Computed values

Formula & Symmetry & Case & Theory & Result \\
\hline
W3Ir & Pm-3n & - & vdW-DF-C09 & atomic volume 15.5 Å³/atom \\
Fe2Co5Ge & Pbam & - & MACE-MPA-0 (machine-learned potential) & Voigt–Reuss–Hill shear modulus 65.32 GPa; Hill Young's modulus E_H 175.7 GPa; ν_VRH 0.345; polycrystalline longitudinal sound velocity 5.659 km/s; transverse wave speed c_T in a polycrystalline solid 2.752 km/s; Debye characteristic temperature from elastic data 407.5 K \\
ZrS2 & R-3m & sheet, 3 layers & r2SCAN+D3(BJ)-ATM & cleavage energy 0.26 J m⁻² \\
trigonal Bi₂Ge₂Se₅ & No. 164 & sheet, 1 layer thick & LDA & cleavage energy 0.35 J m⁻² \\
cubic Br₆IrK₂(111) slab & No. 225 & 11.7 Å slab & BEEF-vdW & calculated bandgap energy 0.00 eV \\
rhombohedral Cu₄P₂Sc(112̄0) slab & No. 166 & 3.9 Å slab & r2SCAN+rVV10 & vacuum work function 4.52 eV \\
tetragonal LaO₄V(001) slab & No. 88 & 5.9 Å slab & HISS & electron affinity 2.77 eV \\
triclinic AgCu₂O₄ & No. 2 & Cd dopant on a Cu site (site 1 of 2), 12.5% Cd-doped & v2-sregTM & electronic density of states near the Fermi level (within about 0.4 eV) 0.334 states/eV per atom \\
AlN & - & Cr dopant on an Al site, 1 out of 36 & r2SCAN+rVV10 & substitution energy E_sub 3.54 eV \\
triclinic Cu₁₃Pt₂(001) slab & No. 2 & 10.9 Å slab & r2SCAN & mean nearest-neighbor separation 2.485 Å; vertical distance between the film's topmost and bottommost nuclei 9.574 Å; minimum atomic pair distance r_min 2.437 Å \\
Co3Ga2Ge2 & Immm & (100) surface, 5.8 Å film & MACE-MPA-0 (machine-learned potential) & specific surface energy 1.11 J m⁻² \\
rhombohedral Al₂AsP & No. 146 & Ge dopant on an Al site (site 3 of 4), 1 out of 16 & r2SCAN & unit cell dimension a 9.681 Å; length of lattice vector c 11.90 Å; average distance from the impurity site to the 4 nearest atoms 2.531 Å; change in average atomic volume 0.256 % \\